Calculated properties

r2SCAN+rVV10 gives GeI2Cl2 (space group C2/c) (remark: the crystal is unstable) a ΔE_rxn for decomposition yielding solid iodine of 0.20 eV per I atom.

r2SCAN+rVV10 predicts that SnI2Cl2 (space group C2/c, no. 15) has a ΔE_rxn for decomposition yielding solid iodine of 0.14 eV per I atom and a first-step mass loss due to I release of 57.2 %.

r2SCAN+rVV10 gives GeI2Br2 (space group C2/c, no. 15) (remark: the crystal is unstable) a ΔE_rxn for decomposition yielding solid iodine of 0.24 eV per I atom.